amorphous HfO2 with 6.7×10¹⁴ OH/cm², inhibitor layer of (dimethylamino)dimethyl(3,3,3-trifluoropropyl)silane (bound by SiMe2(C2H4CF3)(NMe2) + H* → SiC5H10F3* + C2H7N), 1.19 nm² cell / HSE06-D3(BJ)//r2SCAN+rVV10 (remark: r2SCAN+rVV10 missed its lab check on layers' densities and losses; one patch of a glass that a learned potential made) / coverage-dependent reaction energy per added molecule (0 to 0.8 molecules per nm²): -1.40 eV
bare (100) face of TiN, MoCl5 adsorbed on a full inhibitor layer of butylsilane (bound by SiH3(nBu) → SiC4H11* + ½ H2; 5.6 per nm²), less one molecule per cell,, 1.78 nm² cell / r2SCAN+rVV10 (remark: the adsorbed precursor is ionized, so this holds only at about one per cell) / shortest distance from the molecule's Cl to an inhibitor's H: 2.70 Å / Δz of the precursor's Mo from the undisturbed layer's top heavy atom, positive above it: 1.2 Å / net Bader charge on the adsorbed molecule: -0.54 e
amorphous SiO2 with 4.1×10¹⁴ OH/cm², Co(CO)3(NO) adsorbed on a full inhibitor layer of (dimethylamino)trimethylsilane (bound by SiMe3(NMe2) + H* → SiC3H9* + C2H7N; 2.8 per nm²), 1.45 nm² cell, gas at 10 Pa / transition-state theory on ωB97M-V//r2SCAN+rVV10 (remark: not checked against measurements; its electronic state is in doubt; one patch of a glass that a learned potential made; the slab has a lower form; with estimated vibrations) / log10 θeq of the intact molecule at 250 °C, neglecting reactions: -8.5
W(110) (clean surface), reaction C6H6N* + H2 → aniline + H* at a full inhibitor layer of aniline (bound by aniline → C6H6N* + ½ H2; 2.7 per nm²), 1.48 nm² cell, gas at 10 Pa / transition-state theory on rev-vdW-DF2//r2SCAN+rVV10 (remark: r2SCAN+rVV10 missed its lab check on layers' densities and losses; the loss may only thin the layer) / log10 of the net turnover frequency in s⁻¹ at 150 °C, neglecting competing reactions: -19.5 / log10 of the net turnover frequency in s⁻¹ at 250 °C, neglecting competing reactions: -12.0 / log10 of the net turnover frequency in s⁻¹ at 350 °C, neglecting competing reactions: -7.7 / log10 of the net turnover frequency in s⁻¹ at 450 °C, neglecting competing reactions: -5.4